[r²SCAN-D4/SMD//B3LYP-D4 with 12 explicit outer waters] [TiF₃(OH)(H₂O)₂](aq) + HF(aq) = [TiF₄(H₂O)₂](aq) + H₂O (remark: not checked against measurements, and ωB97M-V/SMD's mean absolute error on binding constants is 1.8 log units): log10(K_eq) at T = 25 °C = 3.9
[DD-RSH-CAM] romarchite (tin monoxide), Bi at the Sn position (Bi_Sn): distance between Bi and its nearest neighbor O in the +1 charge state = 2.19 angstrom, distance of the Bi atom from the lattice site, charge +1 = 0.01 angstrom
[harmonic transition-state theory on RPBE//rev-vdW-DF2] reaction Rh(Me-amd)(CO)* → Rh(CO)* + Me-amd* on Si-terminated MnP-type RhSi(011) (axes b < a < c), Me-amd: N,N'-dimethylacetamidinate: log10(k_f/s⁻¹) at 200 °C = 8.3, log10(k_f/s⁻¹) at 300 °C = 9.0, log10(k_f/s⁻¹) at 400 °C = 9.5, lg(k_rev/s⁻¹) at 300 °C, site-normalised, unit coverages = 7.0
[HSE06//r²SCAN+rVV10] hydroxylated bixbyite In₂O₃(111) surface bearing 3.4 bridging OH/nm², after 1.1 OH/nm² were substituted by Cl, 1.78 nm² cell: E_HOMO of the slab's top half (vs. vacuum level) = -7.15 eV, vacuum-referenced CBM projected on the upper half of the slab = -4.38 eV
[ωB97M-V/SMD//B3LYP-D4] aqueous cleavage of the Si-P bond of SiH2(OH)-PH2 (a cluster model of phosphorus-doped silicon) by HF, 3 further explicit waters, etchant at 1 mol/L, associative path (remark: this method missed its lab check): relative Gibbs energy of the pre-reactive complex (25 °C, separated reactants as zero) = 25.9 kJ mol⁻¹, ΔG(separated reactants → TS1) for Si-F formation with 2 H transfers at 25 °C = 54.3 kJ mol⁻¹, G(adduct intermediate) − G(separated reactants) at 25 °C = 53.8 kJ mol⁻¹, ΔG_PC relative to isolated reactants (T = 25 °C) = -70.4 kJ mol⁻¹
[r2SCAN meta-GGA] InGaZnO₄ quenched into the amorphous state at 3 K ps⁻¹, Zn atom (bonded to 4 O; 3.95 Å from the defect) at an O vacancy (charge 0; the missing O was bonded to 2 In and 1 Ga; nearest metals Ga at 1.5 Å, In at 1.8 Å, In at 2.4 Å, Zn at 3.2 Å and Zn at 3.2 Å) (remark: such values missed their lab check; a learned potential made the glass): ⁶⁷Zn quadrupolar coupling constant C_Q = 10.6 MHz, EFG asymmetry parameter η = 0.27
[r2SCAN meta-GGA] diffusion of Ta along the fcc Cu Σ5 (310)[001] symmetric tilt GB (remark: this method missed its lab check): relative stability of substitutional Ta (energy above the lowest-energy Ta state there) = 0.00 eV, energy of the Ta_Cu–V_Cu pair relative to the most stable Ta state there = 0.72 eV, Ta interstitial(cy) energy relative to the Ta ground-state configuration there = 0.32 eV
[HSE06 ΔSCF on r²SCAN geometries] amorphous 2:1:2 indium-gallium-zinc oxide, O atom (of a hydroxyl; neighbours Ga at 1.96 Å (which has 5 O), In at 2.25 Å (6 O), In at 2.43 Å (5 O); H at 0.991 Å; 0.99 Å from the defect) at interstitial H (charge -1; as a hydroxyl; nearest metals Ga at 2.3 Å, In at 2.4 Å, In at 2.6 Å, Zn at 2.7 Å and In at 2.9 Å) (remark: a learned potential made the glass; metals trap two of the electrons, and in HSE06 such forms are almost never as stable as charge +1; without the cell's charged background, about 0.2 eV higher per unit of positive charge): O 1s binding energy relative to the average for oxygen in the defect-free film = 1.18 eV
[LAK] Pt3O4 in Pm-3n, r2SCAN structure: ρ₀λ figure of merit in the constant-mean-free-path approximation = 16.7 ×10⁻¹⁶ Ω m²
[PBE0-D4//rev-vdW-DF2] solid In2(C7H10F6NO2)2(Me)4 (C7H10F6NO2 has SMILES COCCNCC([O-])(C(F)(F)F)C(F)(F)F), molecular crystal, space group P21/c, 2 formula units per primitive cell (remark: the same calculation in rev-vdW-DF2 missed its lab check on differences between like compounds; melting and decomposition are ignored; this method overstates metal-organics' vapor pressures, on average over tenfold): log10(p_vap/Pa) at 25 °C = -1.9, log10(p_vap/Pa) at 100 °C = 2.0, log10(p_vap/Pa) at 150 °C = 3.9, log10(p_vap/Pa) at 200 °C = 5.4, sublimation point at 1 Torr = 375 K
[ωB97M-V//ωB97X-D3(BJ)] gaseous MoOCl(OiPr), name: chloro(isopropoxo)oxomolybdenum (remark: not checked against measurements): vertical ionization potential = 8.54 eV, adiabatic ionisation energy = 8.09 eV, electron affinity at the fixed neutral geometry = 1.40 eV, adiabatic electron affinity EA_ad = 1.59 eV, anion vertical detachment energy = 1.73 eV
[r²SCAN+rVV10] OH-terminated amorphous SiO₂ (4.1 OH nm⁻²), reaction O-[C6H15Si]* + MoO2Cl2 → O-MoOCl2(O[C6H15Si])* at a full inhibitor layer of butyl(dimethylamino)dimethylsilane (bound by SiMe2(nBu)(NMe2) + H* → SiC6H15* + C2H7N; 2.1 per nm²), 1.45 nm² cell (remark: not checked against measurements; one patch of a glass that a learned potential made; the slab has a lower form): ΔE_TS (vs. separated reactants) = 1.34 eV, transition-state energy relative to the adsorbed state = 1.88 eV, energy change of reaction from isolated reactants to adsorbed products = -0.48 eV